DFT results

According to HSE12s, GaAuPdPt (P4mm, #99) has a density of states within about 0.4 eV of the Fermi level of 0.208 states/eV per atom.
At the PBEsol level, a neutral native Sb interstitial in Sc10Sb3As3 (P-62m, #189) (32-atom host supercell) shows a density of states within about 0.4 eV of the Fermi level of 0.779 states/eV per atom.
According to HISS, the (100) face of Al2GaAs3 (Pmn2_1, #31) (t_film = 10.0 Å) has an ionization potential of 5.94 eV.
At the MS1 level, a Ge-on-Ga substitution (8-fold site) in Sn2Ga3Au8 (C2/m, #12) (1/6 substitution) shows a density of states within about 0.4 eV of the Fermi level of 0.302 states/eV per atom.
According to PBEsol, a Pd-on-Ag substitution (next to 8 Ca) in Ag5IrCa6 (C2/m, #12) (1/15 substitution) has a density of states within about 0.4 eV of the Fermi level of 0.536 states/eV per atom.
At the r2SCAN+D3(BJ) level, a Sn-on-Bi substitution in Bi2SrO4 (R-3m, #166) (1/8 substitution) shows a substitution energy of -0.15 eV.
According to LDA, the (110) surface of Ti2W2C3 (C2/m) (8.7 Å film) has a density of states within about 0.2 eV of the Fermi level of 0.535 states/eV per atom.
At the TASK level, the (010) surface of K2TlBr3 (Immm) (6.5 Å film) shows an ionization potential of 5.96 eV.
According to PBEsol, a film, in (001) orientation, of GaHg2CsSe4 (approximately 9 Å thick, indexed in the unit cell of the ordered structure) has a lattice constant a of 6.660 Å, a lattice constant b of 8.276 Å, a mean distance to the nearest neighbour of 2.586 Å and a height between the outermost atoms of 7.523 Å.
Measurements on undoped In2S3 (β, I41/amd) find a band gap of 2.0 eV (direct). At the HISS level, a Sb-on-S substitution in corundum-type indium sulfide (1/24 substitution) shows a computed widest gap near the Fermi level of 1.118 eV, a computed gap between filled and empty levels of 1.118 eV, a net spin moment of the cell of 1 μB and a largest spin moment on one atom of 0.346 μB.
At the mBEEF level, the (110) surface of MgZr2Mo (P4/mmm) (4.8 Å film) (remark: doubtful: it includes the strain energy of another functional's geometry) shows a surface energy of 1.53 J/m2.
According to HISS, an Y-on-Pt substitution in L10 PtCo (P4/mmm, #123) (1/16 substitution) (remark: doubtful: it relaxed to a cell whose proportions differ from the given one's by over 8%) has a density of states within about 0.4 eV of the Fermi level of 0.273 states/eV per atom, a spin polarisation near the Fermi level of -34.85 %, a net spin moment of the cell of 42.84 μB and a largest spin moment on one atom of 2.580 μB.
At the PBEsol level, the (10-10) face of PbCuY (P6_3mc, #186) (t_film = 11.8 Å) shows a computed band gap of 0.00 eV.
At the r²SCAN level, molybdenum mononitride (P3m1, #156) shows a density of states within about 0.4 eV of the Fermi level of 0.552 states/eV per atom.
According to r²SCAN, a Nb-on-Pu substitution in PuSrO4 (R-3m, #166) (1/4 substitution) has a substitution energy of 0.85 eV.
At the HSE06 level, Ga3Co7 (C2/m, #12) (remark: doubtful: it includes the strain energy of another functional's geometry) shows a formation energy of -0.19 eV/atom.